Formula & Space group & Case & Functional & Remark & Result \\
\hline
NaHgF3 & No. 161 & - & vdW-DF3-opt2 & - & average electron effective mass 0.47 m0 \\
In2AlAs3 & Cmcm & - & LDA+SOC & - & electronic DOS in a window of about ±0.4 eV centered on the Fermi energy 0.455 states/eV per atom \\
Y2RuZnC & No. 123 & biaxially strained by +2% in the (100) plane & optPBE-vdW & - & average volume per atom 19.9 A^3/atom \\
Ca2Ga2O5 & No. 46 & biaxially strained by +1% in the (001) plane & r2SCAN & - & cell length a 14.77 Å; b-axis length 5.645 Å; lattice constant c 5.328 Å; mass density 4.480 g/cm³; average distance from each atom to its closest neighbor 1.988 Å; minimum first-shell distance around Ca 2.336 Å \\
Ga3Se2S & P3m1 & - & PET-OMat-S+D3(BJ) (machine-learned potential) & - & bulk modulus 32 GPa \\
Ba2PbTe3 & No. 164 & biaxially strained by +2% in the (0001) plane & TPSS & - & calculated Eg (direct) 1.632 eV \\
Cu2Hf3Si4 & C2/m & - & PBEsol & - & enthalpy of formation -0.61 eV atom⁻¹ \\
Cu2Bi2ZrO4SeS & No. 63 & - & MACE-MPA-0 (machine-learned potential) & - & lowest zone-centre optic mode frequency (negative when imaginary) -162.4 1/cm \\
MgScIr4 & No. 216 & uniaxial [111] strain of +1% & HSE06 & - & electronic DOS in a window of about ±0.2 eV centered on the Fermi energy 0.639 states/eV per atom; E(ε) − E(0) 1.571 meV per atom; uniaxial stress (+ tensile, − compressive) 2.996 GPa \\
FrRb2VTe4 & I-42m & - & HSE06 & - & enthalpy of formation -0.82 eV atom⁻¹ \\
indium mononitride & - & biaxially strained by +2.25% in the (0001) plane & r2SCAN & - & lowest zone-centre optic mode frequency (negative when imaginary) 91.32 1/cm \\
NiCO3 & R-3c & -1% uniaxial strain along [1-100] & r2SCAN & not the ground state & calculated energy gap 2.40 eV \\
C10H7F2N3O & P-1 & at 0.5 GPa & HSE06+D3 & - & calculated Eg (direct) 4.406 eV \\
CoFe3Ni4 & P4/mmm & - & SOGGA & - & electronic DOS in a window of about ±0.2 eV centered on the Fermi energy 0.751 states/eV per atom; spin polarization ratio near the Fermi energy -45.10 %; maximum local spin moment 2.523 Bohr magnetons \\
Rb3K2LiSb2 & No. 166 & - & r2SCAN+SOC & - & hole conductivity effective mass (directional harmonic mean) 1.264 m0 \\
Rb3Nb2S11 & C2/c & - & PBEsol & - & bulk modulus 12 GPa \\